Within HSE06 (partly with r2SCAN force constants) + T-matrix and Boltzmann transport, Sn on the Zn site in sphalerite zinc(II) selenide (+2 charge state, excluding phonon scattering by free carriers) (remark: the same calculation in r2SCAN missed its lab check on dopants that give free carriers; the defect's scattering is probably a little low; the change in the bonds probably reaches beyond the atoms calculated) is found to have a defect density required to reduce the lattice thermal conductivity by 10% at 300 K of 3.6e+19 cm⁻³ and a defect density required to reduce the lattice thermal conductivity by 50% at 300 K of 5.5e+20 cm⁻³. The reaction In* + 3 F* + HI(g) → In vacancy + InF2I(g) + HF(g) at a top In atom (originally bonded to 3 O and 3 F) on fluorinated In<sub>2</sub>O<sub>3</sub>(111) surface of the bixbyite phase at a F coverage of 3.4 nm⁻² (surface area of 1.78 nm² per cell) was studied in ωB97M-V//r2SCAN+rVV10 (remark: r2SCAN+rVV10 missed its lab check on which materials etch), where its overall reaction energy per removed atom equals 5.62 eV. Within DFT-HSE06, free-standing 2H-WS<sub>2</sub> monolayer with Bi at the S site (remark: not checked against measurements) is found to have a charge-neutral formation energy, solid Bi and α-S references of 3.05 eV. Zr<sub>5</sub>Pb<sub>3</sub>Sn (#193) (cell and coordinates from the r²SCAN meta-GGA) was studied in r2SCAN + Boltzmann transport with a constant mean free path (remark: this method missed its lab check; the bands' parts of the mean Hall coefficient nearly cancel, so unequal scattering could change even its sign; so anisotropic that a polycrystal's value can lie far from the mean), where its Hall carrier density at 295 K from the absolute value of the average Hall coefficient equals 2.51 ×10²² cm⁻³ and its Hall mobility per nm of mean free path at 295 K equals 1.05 cm2/V·s. Within DFT-r2SCAN, B interstitial at the Σ5 (310)[001] symmetric tilt grain boundary in CsCl-type RhAl (lowest-energy interstitial site, one solute atom per 0.84 nm²) (remark: not checked against measurements) is found to have a solute segregation energy from a bulk interstitial position in RhAl (negative for binding) of -4.68 eV. Within DD-PBE0 on HSE06 geometries, the Ge-O pair (Ge<sub>Si</sub>–O<sub>i</sub>) in β-silicon nitride (charge -1, spin 1/2, about C1 symmetry, nucleus: N with 3 Si at 1.73 to 1.75 Å, 4.88 Å from the atom with the most spin) (remark: this charge is never the stable one) is found to have a ¹⁴N isotropic hyperfine coupling constant of 1.12 MHz, a ¹⁴N anisotropic hyperfine constant b (A∥ = a + 2b) of 0.46 MHz, a ¹⁴N quadrupole coupling constant e²qQ/h of -2.50 MHz and a net unpaired spin inside the atomic Voronoi polyhedron of 0.007 electrons. POF<sub>3</sub>(a) → PF<sub>3</sub>(a) + O(a) on the Ir(111) facet was studied in rev-vdW-DF2 (remark: not checked against measurements), where its reaction energy with each species adsorbed separately equals -0.75 eV. Within harmonic transition-state theory on optB88-vdW//rev-vdW-DF2, the reaction Ni(dmap)2* → Ni(dmap)* + dmap* on Al/Ni-terminated NiAl(110) (dmap: 1-dimethylamino-2-propoxide) (remark: the same calculation in rev-vdW-DF2 missed its lab check on barriers; the barrier may be far too high, as the path may not begin at the reactant's lowest pose; DFT didn't follow the whole path) is found to have a log10 of the forward rate constant in s⁻¹ at 200 °C of 3.9, a log10 of the forward rate constant in s⁻¹ at 300 °C of 5.3, a log10 of the forward rate constant in s⁻¹ at 400 °C of 6.3, a log10 of the reverse rate constant in s⁻¹ at 300 °C, per site at unit coverages of -6.0 and a log10 of the probability of reaction per surface impingement from the gas at 300 °C of 0.0. Rh(Me-amd)(CO) adsorbed on Rh(111) (Me-amd: N,N'-dimethylacetamidinate) was studied in optB88-vdW//rev-vdW-DF2 (remark: the same calculation in rev-vdW-DF2 missed its lab check), where its formation energy with Rh(s), CH<sub>4</sub>(g), NH<sub>3</sub>(g), H<sub>2</sub>O(g) and H<sub>2</sub>(g) as reference species equals 4.26 eV. The vacancy-Li pair (v<sub>Si</sub>–Li<sub>i</sub>) in diamond cubic silicon (charge +1, spin 1, about Cs symmetry, nucleus: Si with 3 Si at 2.31 to 2.35 Å and 1 Li at 2.46 Å, with the most spin, mean of 2 alike) was studied in PBEsol on HSE06 geometries (remark: the isotropic part lacks core polarization), where its ²⁹Si isotropic hf coupling (A<sub>xx</sub> + A<sub>yy</sub> + A<sub>zz</sub>)/3 equals -31.2 MHz and its anisotropic ²⁹Si hyperfine constant b (A∥ = a + 2b) equals -16.7 MHz. Within harmonic transition-state theory on r2SCAN+rVV10//rev-vdW-DF2, *CH<sub>3</sub>CC → *CH<sub>2</sub>CC + *H on Al<sub>3</sub>Ti(110) (Al-terminated) (remark: the same calculation in rev-vdW-DF2 missed its lab check on barriers) is found to have a log10 of the forward rate constant in s⁻¹ at 200 °C of 0.2, a log10 of the forward rate constant in s⁻¹ at 300 °C of 2.4, a log10 of the forward rate constant in s⁻¹ at 400 °C of 4.0 and a log10 of the reverse rate constant in s⁻¹ at 300 °C, per site at unit coverages of 4.4. Within DFT-r2SCAN, a Zn atom (bonded to 5 O at 1.95 to 2.18 Å) in a-InGaZnO<sub>4</sub> (cooling rate 3 K/ps) (pristine, quenched model 8) (remark: such values missed their lab check; a learned potential made the glass) is found to have a ⁶⁷Zn quadrupolar coupling constant C_Q of 19.0 MHz and a η (EFG) of 0.84. Within scalar-relativistic Hartree-Fock, an isolated pair of neutral Fe and I atoms (lowest electronic state found, classical scattering by the repulsive part of the potential, by centre-of-mass energy) (remark: not checked against measurements) is found to have a σ<sub>MT</sub>(E = 100 eV) of 4.67 Å², a σ<sub>MT</sub>(E = 300 eV) of 2.88 Å², a σ<sub>MT</sub>(E = 1000 eV) of 1.52 Å² and a σ<sub>MT</sub>(E = 3000 eV) of 0.798 Å². Within ωB97M-V//ωB97X-D3(BJ), the fragmentation of gaseous SnCl<sub>3</sub>(OAc) into SnCl<sub>3</sub> and OAc⁻ upon electron capture (remark: not checked against measurements) is found to have a thermochemical threshold at 0 K of 0.45 eV. gaseous ZrClBr2⁺ (singlet, cation of: dibromochlorozirconium) was studied in ωB97X-D3(BJ), where its Hirshfeld charge q(Zr) equals 0.95 e, its Hirshfeld charge q(Cl) equals -0.02 e and its charge on each bromine atom by Hirshfeld partitioning equals 0.04 e. Within B2GP-PLYP-D3(BJ)//ωB97X-D3(BJ), the gas-phase dissociative ionization e⁻ + InCl(OMe) → InCl + OCH3⁺ (rearranged) + 2 e⁻ (remark: not checked against measurements) is found to have a thermochemical threshold at 0 K of 8.17 eV. An interstitial Mg atom in ceria (cerium dioxide) (under the most favourable growth conditions for the dopant, Δμ_Mg = -2.66 eV relative to the elemental phase) was studied in r2SCAN with HSE06 band edges (remark: a lower state may be missing; not checked against measurements), where its defect formation energy at the valence band maximum (q = +2) equals -2.58 eV and its formation energy with the Fermi level at midgap equals 1.04 eV. Within transition-state theory on rev-vdW-DF2//r2SCAN+rVV10, the reaction O-H* + APTES → O-Si(OEt)2(C3H8N)* + EtOH (APTES = (3-aminopropyl)triethoxysilane) on methylated a-SiO<sub>2</sub> (SiOCH model) with 2.8 Si-CH<sub>3</sub> and 1.4 OH per nm² (A = 1.45 nm², P = 10 Pa) (remark: this method missed its lab check on sticking probabilities; one patch of a glass that a learned potential made; the slab may have a lower form) is found to have an Arrhenius activation energy at 250 °C, relative to the adsorbed state of 1.07 eV, a log10 of the surface reaction rate constant relative to the adsorbed state, k in s⁻¹, T = 250 °C of 0.8, a log10 k<sub>r</sub> (reverse reaction, k<sub>r</sub> in s⁻¹) at 250 °C of 4.0 and a decadic logarithm of the reaction probability per incident molecule at 250 °C of -9.0. gaseous GaMe2(SH) (name: dimethyl(sulfanyl)gallium) was studied in ωB97X-D3(BJ), where its distance from central Ga to ligand C equals 1.963 angstrom, its Ga–S distance equals 2.209 angstrom, its C-Ga-C bond angle equals 127 degrees, its minimum bond angle θ(C–Ga–S) equals 115 degrees and its maximum C-Ga-S angle equals 117 degrees. Ag on the Mg site in rock-salt magnesia (1E20 defects/cc, defect charge -1, free-carrier scattering off) was studied in PBEsol (partly with r2SCAN force constants) + T-matrix and Boltzmann transport (remark: the same calculation in r2SCAN missed its lab check on dopants that give free carriers; the defect's scattering is probably a little low), where its reduction in lattice thermal conductivity at 300 K equals 26 % and its increase in inverse thermal conductivity at 300 K equals 6.6 m K/kW. Within DFT-PBEsol, m-HfO<sub>2</sub> (112) twin boundary (remark: not checked against measurements; a lower structure may exist) is found to have a grain boundary energy per unit area of 1.578 J/m2. Within r2SCAN+rVV10, HfI4 adsorbed on pristine Ru(0001) (A = 1.01 nm² per cell) is found to have a minimum Hf(molecule)–Ru(surface) distance of 2.44 angstrom, a minimum I(molecule)–Ru(surface) distance of 2.74 angstrom, a Δd<sub>max</sub>(Hf–I)/d<sub>0</sub> upon adsorption of 19 % and a net molecular charge in the adsorbed state (Bader partitioning) of 0.06 e. zinc blende AlN with Be on 4.17% of the cation sites and Hf on 4.17% of the cation sites (stress-free, one quasi-random Al44Be2Hf2N48 cell) was studied in r2SCAN+rVV10, where its unit-cell volume per cation site equals 20.96 Å3. *SiH<sub>2</sub>Cl → *SiHCl + *H on NbSi<sub>2</sub>(10-12) (Si-terminated) was studied in harmonic transition-state theory on r2SCAN+rVV10//rev-vdW-DF2 (remark: the same calculation in rev-vdW-DF2 missed its lab check on barriers), where its log10 of the forward rate constant in s⁻¹ at 200 °C equals 12.1, its log10 of the forward rate constant in s⁻¹ at 300 °C equals 12.3, its log10 of the forward rate constant in s⁻¹ at 400 °C equals 12.5 and its log10 of the reverse rate constant in s⁻¹ at 300 °C, per site at unit coverages equals 8.2.